{"compound": "Hf3BC2", "space_group": "I4/mmm", "method": "DFT (PBEsol)", "remark": "doubtful: it includes the strain energy of another functional's geometry", "E_form [eV atom⁻¹]": -0.79}
{"compound": "Al3P5N8", "space_group": "Pmm2", "method": "LAK", "remark": "doubtful: it includes the strain energy of another functional's geometry", "E_form [eV atom⁻¹]": 0.14}
{"compound": "barium lead titanium oxide (BaPbTi2O6)", "space_group": "P4mm", "method": "PW91", "remark": "doubtful: it relaxed to a cell whose proportions differ from the given one's by over 8%", "E_form [eV atom⁻¹]": -2.95}
{"compound": "Ta2NbPO10", "space_group": "Pmm2", "method": "DFT (PBEsol)", "E_form [eV atom⁻¹]": -2.40}
{"compound": "ZrTa3Ge4", "space_group": "Pmm2", "method": "DFT (PBE)", "E_form [eV atom⁻¹]": -0.21}
{"compound": "zhangpeishanite (BaFCl)", "method": "DFT (PBE)", "E_form [eV atom⁻¹]": -3.30}
{"compound": "hafnium titanium niobium nitride (Hf2TiNbN4)", "space_group": "Pmmm", "method": "AM05", "E_form [eV atom⁻¹]": -1.84}
{"compound": "PbZnSSe", "space_group": "P3m1", "method": "DFT (PBEsol)", "remark": "doubtful: it includes the strain energy of another functional's geometry", "E_form [eV atom⁻¹]": -0.44}
{"compound": "lithium niobium bismuth oxide (Li2NbBiO6)", "space_group": "R3", "method": "RPBE", "remark": "doubtful: it includes the strain energy of another functional's geometry", "E_form [eV atom⁻¹]": -1.69}
{"compound": "CoNiSi", "space_group": "F-43m", "method": "SevenNet-l3i5 (machine-learned potential)", "E_form [eV atom⁻¹]": -0.12}
{"compound": "TaSi3C4", "space_group": "P3m1", "method": "DFT-LDA", "E_form [eV atom⁻¹]": -0.05}
{"compound": "Ni-Cu-Al compound NiCu2Al3", "space_group": "P4/mmm", "method": "DFT (PBEsol)", "E_form [eV atom⁻¹]": -0.36}
{"compound": "In2B3N3P2", "space_group": "Cm", "method": "r2SCAN meta-GGA", "E_form [eV atom⁻¹]": -0.15}
{"compound": "Pt4BC", "space_group": "I4/mmm", "method": "PET-OMat-S (machine-learned potential)", "E_form [eV atom⁻¹]": 0.47}
{"compound": "Ru2PtCuAl2", "space_group": "P4mm", "method": "SevenNet-0 (machine-learned potential)", "remark": "not the ground state", "E_form [eV atom⁻¹]": -0.43}
{"compound": "CaCdC2O6", "space_group": "R-3", "method": "DFT (PBEsol)", "E_form [eV atom⁻¹]": -1.87}
{"compound": "Sc3GaSi", "space_group": "Pm-3m", "method": "rev-vdW-DF2", "E_form [eV atom⁻¹]": -0.17}
{"compound": "Ba2ZrRuO6", "space_group": "P4/mmm", "method": "DFT (PBE)", "E_form [eV atom⁻¹]": -2.51}
{"compound": "titanium niobium nitride (TiNb2N3)", "space_group": "I4/mmm", "method": "rev-vdW-DF2", "remark": "doubtful: it includes the strain energy of another functional's geometry", "E_form [eV atom⁻¹]": -1.48}
{"compound": "SrLaAlO4", "space_group": "I4mm", "method": "DFT (PBE)", "E_form [eV atom⁻¹]": -3.11}
{"compound": "Ag2BC2", "space_group": "I4/mmm", "method": "SevenNet-l3i5 (machine-learned potential)", "E_form [eV atom⁻¹]": 1.16}
{"compound": "W3MoSe5Te3", "space_group": "Pm", "method": "PBE+D3(BJ)", "E_form [eV atom⁻¹]": -0.39}
{"compound": "CsLu2CAs", "space_group": "P4mm", "method": "DFT (PBEsol)", "E_form [eV atom⁻¹]": -0.36}
{"compound": "ScB7N8", "space_group": "Imm2", "method": "DFT-LDA", "remark": "doubtful: it includes the strain energy of another functional's geometry", "E_form [eV atom⁻¹]": -0.99}